DFT results

1. film of InBr (010) [Cmcm] on AlInAs2 (100) [P-4m2] [zincblende (110)]: r2SCAN+rVV10 work of separation (WoS) 0.40 J/m², shortest nearest-neighbour distance across the interface 2.72 angstrom, potential step due to the interface dipole -0.63 eV